First-principles data

Compound & Space group & Method & Result \\
\hline
C$_{12}$H$_8$Cl$_2$FeO$_4$S$_8$ & P$\bar{1}$, triclinic & r2SCAN+rVV10 & O 2p PDOS per atom integrated over occupied states 4.6; centre of gravity of the occupied O 2p states with respect to the top of the valence band -5.52 eV; S 3p PDOS per atom integrated over occupied states 3.7; centre of gravity of the occupied S 3p states with respect to the top of the valence band -4.69 eV; Cl 3p PDOS per atom integrated over occupied states 5.6; centre of gravity of the occupied Cl 3p states with respect to the top of the valence band -3.10 eV \\
LiOsWO$_6$ & P4$_2$nm, tetragonal & r²SCAN & Os 5d PDOS per atom integrated over occupied states 5.2; centre of gravity of the occupied Os 5d states with respect to the top of the valence band -4.56 eV; W 5d PDOS per atom integrated over occupied states 3.1; centre of gravity of the occupied W 5d states with respect to the top of the valence band -5.52 eV; O 2p PDOS per atom integrated over occupied states 4.9; centre of gravity of the occupied O 2p states with respect to the top of the valence band -4.10 eV \\
BaCuBi2 & Cmcm & r2SCAN+rVV10 & Ba 5p PDOS per atom integrated over occupied states 6.0; occupied Ba 5p band centre relative to E$_F$ -14.03 eV; Cu 3d PDOS per atom integrated over occupied states 9.8; occupied Cu 3d band centre relative to E$_F$ -3.00 eV; Bi 6s PDOS per atom integrated over occupied states 1.8; occupied Bi 6s band centre relative to E$_F$ -10.98 eV \\
SrSn$_3$Sb$_4$ & Pnma, orthorhombic & r2SCAN+rVV10 & Sb 5p PDOS per atom integrated over occupied states 3.6; occupied Sb 5p band centre relative to E$_F$ -2.83 eV \\
RbLiThCl$_6$ & P$\bar{3}$1c, trigonal & r2SCAN+rVV10 & Rb 4p PDOS per atom integrated over occupied states 6.0; centre of gravity of the occupied Rb 4p states with respect to the top of the valence band -7.91 eV; Th 6d PDOS per atom integrated over occupied states 2.0; Th 5f PDOS per atom integrated over occupied states 0.6; centre of gravity of the occupied Th 5f states with respect to the top of the valence band -0.53 eV; Cl 3p PDOS per atom integrated over occupied states 5.5 \\
K$_2$La$_2$PaSe$_6$ & C2/m, monoclinic & r2SCAN+rVV10 & Pa 5f PDOS per atom integrated over occupied states 1.8; centre of gravity of the occupied Pa 5f states with respect to the top of the valence band -1.02 eV; Se 4p PDOS per atom integrated over occupied states 4.7; centre of gravity of the occupied Se 4p states with respect to the top of the valence band -2.88 eV \\
Ca$_2$Pd$_4$InSn$_3$ & P$\bar{4}$m2, tetragonal & r²SCAN & Sn 5s PDOS per atom integrated over occupied states 1.5; occupied Sn 5s band centre relative to E$_F$ -7.65 eV; Sn 5p PDOS per atom integrated over occupied states 3.0; occupied Sn 5p band centre relative to E$_F$ -2.85 eV \\
CaLaCuGa & F$\bar{4}$3m, cubic & r²SCAN & La 5d PDOS per atom integrated over occupied states 2.5; occupied La 5d band centre relative to E$_F$ -1.75 eV; La 4f PDOS per atom integrated over occupied states 0.2; occupied La 4f band centre relative to E$_F$ -1.06 eV; Cu 3d PDOS per atom integrated over occupied states 9.8; occupied Cu 3d band centre relative to E$_F$ -2.62 eV \\
Zr$_{10}$AuBi$_6$ & P$\bar{3}$1m, trigonal & r²SCAN & Zr 4d PDOS per atom integrated over occupied states 3.2; occupied Zr 4d band centre relative to E$_F$ -1.91 eV; Au 5d PDOS per atom integrated over occupied states 9.4; occupied Au 5d band centre relative to E$_F$ -5.49 eV; Bi 6s PDOS per atom integrated over occupied states 1.6; occupied Bi 6s band centre relative to E$_F$ -11.92 eV \\
Y2CdGe2 & P4/mbm & r²SCAN & Y 4d PDOS per atom integrated over occupied states 2.2; occupied Y 4d band centre relative to E$_F$ -2.33 eV; Cd 4d PDOS per atom integrated over occupied states 9.9; occupied Cd 4d band centre relative to E$_F$ -9.22 eV; Ge 4s PDOS per atom integrated over occupied states 1.4; occupied Ge 4s band centre relative to E$_F$ -8.96 eV \\
Y7Ge3N2 & Cmmm & r²SCAN & N 2p PDOS per atom integrated over occupied states 4.1; occupied N 2p band centre relative to E$_F$ -4.32 eV \\
ZnCl$_2$·3H$_2$O & P$\bar{1}$, triclinic & r2SCAN+rVV10 & Cl 3p PDOS per atom integrated over occupied states 5.6; centre of gravity of the occupied Cl 3p states with respect to the top of the valence band -1.18 eV \\
LiCaYS3 & C2/m & r²SCAN & Y 4d PDOS per atom integrated over occupied states 1.8; S 3p PDOS per atom integrated over occupied states 5.1; centre of gravity of the occupied S 3p states with respect to the top of the valence band -1.81 eV \\
Al1 Bi2 Ti4 & I4/mcm & r²SCAN & Bi 6p PDOS per atom integrated over occupied states 3.8; occupied Bi 6p band centre relative to E$_F$ -3.11 eV \\
Sc$_3$Ir$_4$Zn & R$\bar{3}$m, rhombohedral & r²SCAN & Sc 3d PDOS per atom integrated over occupied states 1.9; occupied Sc 3d band centre relative to E$_F$ -2.80 eV; Ir 5d PDOS per atom integrated over occupied states 8.2; occupied Ir 5d band centre relative to E$_F$ -2.68 eV; Zn 3d PDOS per atom integrated over occupied states 10; occupied Zn 3d band centre relative to E$_F$ -6.92 eV \\
Rb3La2CeS6 & C2/m & r2SCAN+rVV10 & Ce 4f PDOS per atom integrated over occupied states 1.2; centre of gravity of the occupied Ce 4f states with respect to the top of the valence band -0.26 eV; S 3p PDOS per atom integrated over occupied states 4.9; centre of gravity of the occupied S 3p states with respect to the top of the valence band -2.93 eV \\
YIrSn & P-62m & r²SCAN & Sn 5p PDOS per atom integrated over occupied states 2.8; occupied Sn 5p band centre relative to E$_F$ -3.12 eV \\
K$_2$InNpO$_6$ & Fm$\bar{3}$m, cubic & r²SCAN & K 3p PDOS per atom integrated over occupied states 6.0; centre of gravity of the occupied K 3p states with respect to the top of the valence band -11.42 eV; In 5s PDOS per atom integrated over occupied states 0.6; centre of gravity of the occupied In 5s states with respect to the top of the valence band -5.31 eV; In 5p PDOS per atom integrated over occupied states 0.7; centre of gravity of the occupied In 5p states with respect to the top of the valence band -3.27 eV \\
Cs2RhAgH6 & P-3m1 & r²SCAN & Cs 5p PDOS per atom integrated over occupied states 6.0; centre of gravity of the occupied Cs 5p states with respect to the top of the valence band -8.12 eV; Rh 4d PDOS per atom integrated over occupied states 8.4; centre of gravity of the occupied Rh 4d states with respect to the top of the valence band -1.56 eV; Ag 4d PDOS per atom integrated over occupied states 9.9; centre of gravity of the occupied Ag 4d states with respect to the top of the valence band -2.65 eV \\
alpha-NaAsF$_6$ & - & r²SCAN & As 4s PDOS per atom integrated over occupied states 0.6; centre of gravity of the occupied As 4s states with respect to the top of the valence band -8.18 eV; As 4p PDOS per atom integrated over occupied states 0.9; centre of gravity of the occupied As 4p states with respect to the top of the valence band -4.41 eV; F 2p PDOS per atom integrated over occupied states 5.6; centre of gravity of the occupied F 2p states with respect to the top of the valence band -1.53 eV \\
ZrAgZn & P63/mmc & r²SCAN & Zr 4d PDOS per atom integrated over occupied states 3.5; occupied Zr 4d band centre relative to E$_F$ -1.95 eV; Ag 4d PDOS per atom integrated over occupied states 9.7; occupied Ag 4d band centre relative to E$_F$ -5.52 eV; Zn 3d PDOS per atom integrated over occupied states 9.9; occupied Zn 3d band centre relative to E$_F$ -7.56 eV \\
Al2S2IBr & Cm & r2SCAN+rVV10 & Al 3p PDOS per atom integrated over occupied states 1.6; S 3p PDOS per atom integrated over occupied states 4.7; centre of gravity of the occupied S 3p states with respect to the top of the valence band -3.66 eV; I 5p PDOS per atom integrated over occupied states 5.2; centre of gravity of the occupied I 5p states with respect to the top of the valence band -2.07 eV; Br 4p PDOS per atom integrated over occupied states 5.4 \\
LaNi$_3$ & R$\bar{3}$m, rhombohedral & r²SCAN & La 5d PDOS per atom integrated over occupied states 2.3; occupied La 5d band centre relative to E$_F$ -2.63 eV; La 4f PDOS per atom integrated over occupied states 0.2; occupied La 4f band centre relative to E$_F$ -1.89 eV; Ni 3d PDOS per atom integrated over occupied states 8.8; occupied Ni 3d band centre relative to E$_F$ -1.93 eV \\
AgGaSn & P4/nmm, tetragonal & r²SCAN & Sn 5s PDOS per atom integrated over occupied states 1.7; occupied Sn 5s band centre relative to E$_F$ -6.70 eV; Sn 5p PDOS per atom integrated over occupied states 2.5; occupied Sn 5p band centre relative to E$_F$ -3.05 eV \\
La$_2$RuCu$_3$Ga$_4$ & P$\bar{4}$m2, tetragonal & r²SCAN & La 5d PDOS per atom integrated over occupied states 2.1; occupied La 5d band centre relative to E$_F$ -2.48 eV; La 4f PDOS per atom integrated over occupied states 0.2; occupied La 4f band centre relative to E$_F$ -1.69 eV; Ru 4d PDOS per atom integrated over occupied states 7.5; occupied Ru 4d band centre relative to E$_F$ -2.04 eV \\
HfSbH & P$\bar{6}$m2, hexagonal & r²SCAN & Hf 5d PDOS per atom integrated over occupied states 3.2; centre of gravity of the occupied Hf 5d states with respect to the top of the valence band -3.43 eV; Sb 5s PDOS per atom integrated over occupied states 1.5; centre of gravity of the occupied Sb 5s states with respect to the top of the valence band -9.97 eV; Sb 5p PDOS per atom integrated over occupied states 3.6; centre of gravity of the occupied Sb 5p states with respect to the top of the valence band -3.13 eV \\
BaSrZrNbO$_6$ & F$\bar{4}$3m, cubic & r²SCAN & Ba 5p PDOS per atom integrated over occupied states 5.9; occupied Ba 5p band centre relative to E$_F$ -14.21 eV; Zr 4d PDOS per atom integrated over occupied states 2.0; occupied Zr 4d band centre relative to E$_F$ -6.02 eV; Nb 4d PDOS per atom integrated over occupied states 2.8; occupied Nb 4d band centre relative to E$_F$ -6.03 eV \\
Ba$_4$PdAu$_2$ & C2/m, monoclinic & r²SCAN & Ba 5p PDOS per atom integrated over occupied states 6.0; occupied Ba 5p band centre relative to E$_F$ -14.31 eV; Pd 4d PDOS per atom integrated over occupied states 9.7; occupied Pd 4d band centre relative to E$_F$ -2.66 eV; Au 5d PDOS per atom integrated over occupied states 9.9; occupied Au 5d band centre relative to E$_F$ -4.74 eV \\
GdMoO$_4$F & P2$_1$/c, monoclinic & r²SCAN & Gd 5d PDOS per atom integrated over occupied states 1.0; centre of gravity of the occupied Gd 5d states with respect to the top of the valence band -2.84 eV; Gd 4f PDOS per atom integrated over occupied states 7.0; centre of gravity of the occupied Gd 4f states with respect to the top of the valence band -1.81 eV; Mo 4d PDOS per atom integrated over occupied states 3.4; centre of gravity of the occupied Mo 4d states with respect to the top of the valence band -3.59 eV \\
CaYAgSn & F$\bar{4}$3m, cubic & r²SCAN & Y 4d PDOS per atom integrated over occupied states 2.2; occupied Y 4d band centre relative to E$_F$ -2.37 eV; Ag 4d PDOS per atom integrated over occupied states 9.8; occupied Ag 4d band centre relative to E$_F$ -5.29 eV; Sn 5s PDOS per atom integrated over occupied states 1.5; occupied Sn 5s band centre relative to E$_F$ -7.86 eV \\
Pb$_2$TiO(AsO$_4$)$_2$ & P2$_1$/c, monoclinic & r²SCAN & Pb 6s PDOS per atom integrated over occupied states 1.9; centre of gravity of the occupied Pb 6s states with respect to the top of the valence band -4.99 eV; Pb 6p PDOS per atom integrated over occupied states 0.8; centre of gravity of the occupied Pb 6p states with respect to the top of the valence band -3.29 eV; Ti 3d PDOS per atom integrated over occupied states 1.9; centre of gravity of the occupied Ti 3d states with respect to the top of the valence band -3.35 eV \\
NaGaCr$_2$O$_8$ & C2/m, monoclinic & r²SCAN & O 2p PDOS per atom integrated over occupied states 4.7; centre of gravity of the occupied O 2p states with respect to the top of the valence band -2.26 eV \\